Simulation summary

Mg2GaSbO6(11-20) (R3), against: GaAs
functional: band alignment (HSE06, as a correction to r2SCAN+rVV10)
barrier for electrons from GaAs by HSE06: -0.71 eV
barrier for holes from GaAs by HSE06: 3.79 eV
limiting barrier from GaAs by HSE06: -0.71 eV